With SG4, we obtain for HfNb2Se6 in C2/m (remark: doubtful: it includes the strain energy of another functional's geometry) a formation energy per atom of -0.99 eV atom⁻¹.